DFT results

We ran r²SCAN+U fit to orders on VOF (P4_12_12) and found that its width of the magnon spectrum from mapping the energies of magnetic orders onto a spin model is 98 meV, its Weiss constant from a fit to ordered spin states is 225 K and its magnon stiffness by total-energy mapping analysis is 102 meV Å². Experimentally, VOF (rutile, P42/mnm) has a Curie-Weiss temperature of -10 K.